First-principles data

wolframite-type scandium tantalate, ISPIN = 1 | r²SCAN+U | computed band gap 4.66 eV
Li3TeF [Pm-3m] | HSE06 | net moment 0.00 μB/atom